DFT results

TM gives cubic double perovskite strontium gallium tantalate a computed width of the largest electronic gap close to E_F of 4.100 eV and a computed HOMO-LUMO gap of 4.100 eV.
DFT (LDA) gives Zn₂Sn₂PBiSb₂ [C2, monoclinic] (remark: doubtful: it includes the strain energy of another functional's geometry) a mixing energy relative to Zn₂Sn₂PSb₃ and Zn₂Sn₂PBi₃ in the C2 structure of -2.568 meV/atom.
DFT-r2SCAN gives the (010) face of VTaGe [Pnma, orthorhombic] (6.8 Å thick) a mean density of states in a window of roughly ±0.2 eV centred on E_F of 0.614 states/eV per atom.
HSE12 predicts that the (110) face of SnCdO₂ [P2₁/m, monoclinic] (8.3 Å thick) has an E_vac − E_VBM of 5.3 eV.
PBEsol+DMFT predicts that neutral interstitial O in CuYO₃ [Pnma, orthorhombic] (40-atom supercell) has a largest screened d-shell local moment in the paramagnetic phase of 0.316 μB and a highest instantaneous on-site magnetic moment of the d electrons of 1.015 μB.
optB88-vdW gives a Sn dopant on a Si site (5-fold site) in PdSrSi₃ [I4mm, tetragonal] (1/27 substitution) a mean density of states in a window of roughly ±0.4 eV centred on E_F of 0.330 states/eV per atom.
DFT-r2SCAN predicts that the (010) surface of HgZn2SSe2 [Cm] (6.0 Å film) has a surface energy of 0.4 J m-2.
DFT-PBEsol gives GdPtP [P-6m2] a lattice parameter a of 4.107 Å, a c-axis length of 3.876 Å, a crystal density of 11.24 g/cm³, an avg. NN distance r_NN of 2.601 Å and a min. internuclear distance of 2.371 Å.
MACE-MPA-0 (machine-learned potential) predicts that a neutral O monovacancy in Sn₃Y₄La₂O₂ [I4/mmm, tetragonal] (33-atom supercell, referenced to the pure elements) has a defect formation enthalpy ΔH_f of 6.7 eV.
r2SCAN+rVV10 predicts that the (10-10) surface of NiAs-type AlP [P63/mmc] (15.5 Å film) (remark: doubtful: it includes the strain energy of another functional's geometry) has a surface energy of 1.4 J m-2.
DFT-r2SCAN predicts that frankdicksonite (barium fluoride) has a bulk modulus K of 61 GPa. As measured, it has a bulk modulus of 57 GPa (cubic, 293 K, polycrystal average from single-crystal data).
r2SCAN+D3(BJ)+SOC predicts that GaMo₂C [R3m, rhombohedral] has a mean density of states in a window of roughly ±0.2 eV centred on E_F of 0.486 states/eV per atom and a mean Fermi speed of 4.749 10⁵ m/s.
DFT-r2SCAN gives a neutral Cu vacancy in Pt3Cu2Al10 [C2/m] (45-atom cell) a mean density of states in a window of roughly ±0.4 eV centred on E_F of 0.343 states/eV per atom.
r2SCAN+SOC predicts that Sr2PtAl [R3m] has a mean density of states in a window of roughly ±0.2 eV centred on E_F of 0.776 states/eV per atom and a mean Fermi speed of 4.220 10⁵ m/s.
PET-OMat-S (machine-learned potential) gives the (11-20) face of CuCoHf₂Ge₂ [P3m1, trigonal] (8.1 Å thick) a surface energy of 1.7 J m-2.
DFT-HSE06 predicts that a Fe dopant on a Ni site in Al₂NiIr₂MnTi₂ [P-4m2, tetragonal] (1/4 substitution) has a mean density of states in a window of roughly ±0.4 eV centred on E_F of 0.182 states/eV per atom.
optB88-vdW predicts that the (001) surface of ZrMoSi [Pnma] (4.1 Å film) (remark: doubtful: it includes the strain energy of another functional's geometry) has a surface energy of 2.5 J m-2.
HISS gives a Fe dopant on an Os site in OsClBr₃ [Cc, monoclinic] (1/6 substitution) a computed width of the largest electronic gap close to E_F of 0.849 eV, a computed HOMO-LUMO gap of 0.849 eV, a total magnetic moment per cell of 16 μB and a maximum local spin moment of 4.058 μB.
DFT-r2SCAN gives Fe6ZrGe4 [R-3m] (remark: not the ground state) a volume of 14 Å^3/atom.
TM predicts that neutral antisite Sc on the Zn sublattice in ZnNiRhSc [F-43m, cubic] (32-atom supercell, referenced to the pure elements) (remark: doubtful: it includes the strain energy of another functional's geometry) has a defect formation enthalpy ΔH_f of -0.1 eV.
DFT-PBEsol predicts that a Fe dopant on a Sn site in tin(IV) sulfide [Fd-3m, cubic] (doped with 6.25% iron) (remark: doubtful) has a computed width of the largest electronic gap close to E_F of 0.400 eV. In experiments on undoped SnS2 (berndtite, P-3m1), the band gap is 2.1 eV.
DFT (LDA) predicts that the (010) face of GaIn₂Sb₃ [Imm2, orthorhombic] (20.3 Å thick) has an EA of 4.4 eV.
DFT (LDA) gives an Ir dopant on an Al site in L12 titanium trialuminide (1/24 substitution) a mean density of states in a window of roughly ±0.4 eV centred on E_F of 0.487 states/eV per atom.
r2SCAN+rVV10 gives a neutral C interstitial in NiZr₄S₈ [C2/m, monoclinic] (26-atom supercell) a mean density of states in a window of roughly ±0.4 eV centred on E_F of 0.356 states/eV per atom.
r2SCAN+D3(BJ) gives Nb substituting for Ti (site 2 of 2) in TiTaRu2 [Cmmm] (1 in 6) a mean density of states in a window of roughly ±0.4 eV centred on E_F of 0.803 states/eV per atom.
DFT-r2SCAN gives the (110) face of CuK₂O₂ [I4/mmm, tetragonal] (10.9 Å thick) an EA of 3.5 eV.
DFT-r2SCAN predicts that a Si dopant on an Al site in AlNi₄ [C2/m, monoclinic] (1/6 substitution) has a mean density of states in a window of roughly ±0.4 eV centred on E_F of 1.248 states/eV per atom.
DFT-r2SCAN gives the (10-10) face of IrTa₃Zr₂ [P6₃/mmc, hexagonal] (4.8 Å thick) a workfunction of 3.8 eV.
DFT-PBEsol predicts that a neutral S vacancy (next to 3 Mg and 3 Pb) in MgPb2S2Se [P3m1] (24-atom cell, from the pure elements) has a defect formation enthalpy ΔH_f of 2.6 eV.
DFT-r2SCAN gives ordered Sc₀.₂₅Al₀.₇₅N [P-43m, cubic] a bulk modulus K of 190 GPa.
DFT-r2SCAN predicts that a neutral La monovacancy in Ir₂Ti₂La [I4/mmm, tetragonal] (25-atom supercell) has a mean radial displacement of the defect's first coordination shell (positive outward) of -0.004 Å and a largest host-atom relaxation distance of 0.084 Å.
PBEsol+D3(BJ) gives a C dopant on a P site in Cd₂RbCsP₂ [P-3m1, trigonal] (1/8 substitution) (remark: doubtful) a total magnetic moment per cell of 0.405 μB and a maximum local spin moment of 0.038 μB.